Formula & Space group & System & Theory & Remark & Theoretical gap between filled and empty levels [eV] \\
\hline
In2Ga4AlSb7 & Imm2 & Sn_Sb (next to 1 Ga and 3 In), site fraction 1/14 & HSE & doubtful: the cell isn't fully relaxed & 0.000 \\